SOGGA11-X predicts that CdAlGaSe3Te (P1) (+3% biaxial strain in the (100) plane, other dimensions held) has a calculated electronic band gap of 3.9 eV.
MACE-MPA-0+D3(BJ) (machine-learned potential) predicts that triclinic NbTaSrBaO7 (P1) (remark: doubtful: it relaxed to a cell whose proportions differ from the given one's by over 8%) has a compression modulus of 57 GPa.